DFT results

Formula & Space group & Case & Functional & Result \\
\hline
CeTh$_2$P$_2$N$_2$ & R$\bar{3}$m & - & HSE06 hybrid DFT & calculated least direct gap 1.68 eV \\
ScAsS & Cmcm & (010) facet & r2SCAN meta-GGA & work function 4.18 eV \\
Pb$_2$S & P4/nmm & - & r²SCAN+rVV10 & formation energy -0.24 eV per atom \\
Cr3MnB8 & R-3m & - & r2SCAN meta-GGA & largest atomic moment 1.98 μB; magnetisation 0.11 T; size of the spin polarisation at Fermi level 23 %; lead of parallel spins over the best other order 44 meV per magnetic atom \\